First-principles data

With r²SCAN+rVV10, we obtain for La4As2N2Se [No. 12] an elastic constant C44 of 40.6 GPa, an elastic constant C55 of 24.1 GPa, an elastic constant C66 of 37.3 GPa, an elastic constant C15 of -1.2 GPa, an elastic constant C25 of -10.4 GPa and an elastic constant C35 of 0.2 GPa. Calculations on TaNbPd2B2 [Amm2] with r2SCAN yield an elastic constant C11 of 385 GPa, an elastic constant C12 of 218 GPa, an elastic constant C13 of 178 GPa, an elastic constant C22 of 342 GPa, an elastic constant C23 of 201 GPa and an elastic constant C33 of 330 GPa. With r2SCAN, we obtain for Pd9SnSb2 [No. 123] an elastic constant C11 of 214 GPa, an elastic constant C12 of 132 GPa, an elastic constant C13 of 135 GPa, an elastic constant C33 of 214 GPa, an elastic constant C44 of 54.5 GPa and an elastic constant C66 of 54.7 GPa. With r2SCAN, we obtain for SrAgAsO4 [No. 63] an elastic constant C11 of 132 GPa, an elastic constant C12 of 43.7 GPa, an elastic constant C13 of 66.5 GPa, an elastic constant C22 of 146 GPa, an elastic constant C23 of 67.9 GPa and an elastic constant C33 of 140 GPa. Calculations on FePSe [No. 14] with r2SCAN yield an elastic constant C44 of 120 GPa, an elastic constant C55 of 109 GPa, an elastic constant C66 of 135 GPa, an elastic constant C15 of -0.4 GPa, an elastic constant C25 of -11.7 GPa and an elastic constant C35 of -33.6 GPa. With r2SCAN, we obtain for Y3GaOS [P21/m] an elastic constant C44 of 38.3 GPa, an elastic constant C55 of 34.8 GPa, an elastic constant C66 of 68.5 GPa, an elastic constant C15 of -3.5 GPa, an elastic constant C25 of -5.2 GPa and an elastic constant C35 of -11.4 GPa. Calculations on ordered Ta0.75Nb0.25W [No. 47] with r2SCAN yield an elastic constant C11 of 373 GPa, an elastic constant C12 of 190 GPa, an elastic constant C13 of 190 GPa, an elastic constant C22 of 347 GPa, an elastic constant C23 of 221 GPa and an elastic constant C33 of 348 GPa. Calculations on Zr2VTe4 [No. 12] with r²SCAN+rVV10 yield an elastic constant C44 of 50.5 GPa, an elastic constant C55 of 41.4 GPa, an elastic constant C66 of 41.1 GPa, an elastic constant C15 of -16.4 GPa, an elastic constant C25 of 8.4 GPa and an elastic constant C35 of 15.5 GPa. With r²SCAN+rVV10, we obtain for Mg2Sn2AsP3 [C2] an elastic constant C46 of 1.4 GPa. Calculations on CaAuZn11 [No. 12] with r2SCAN yield an elastic constant C11 of 115 GPa, an elastic constant C12 of 67.2 GPa, an elastic constant C13 of 70.2 GPa, an elastic constant C22 of 127 GPa, an elastic constant C23 of 64.1 GPa and an elastic constant C33 of 134 GPa. Calculations on KYGeS4 [No. 4] with r²SCAN+rVV10 yield an elastic constant C11 of 81.5 GPa, an elastic constant C12 of 15.4 GPa, an elastic constant C13 of 13.5 GPa, an elastic constant C22 of 75.0 GPa, an elastic constant C23 of 10.3 GPa and an elastic constant C33 of 43.2 GPa. Calculations on Sn2Te5 [C2/m] with r²SCAN+rVV10 yield an elastic constant C44 of 14.6 GPa, an elastic constant C55 of 10.9 GPa, an elastic constant C66 of 11.8 GPa, an elastic constant C15 of 7.3 GPa, an elastic constant C25 of -5.8 GPa and an elastic constant C35 of -1.2 GPa.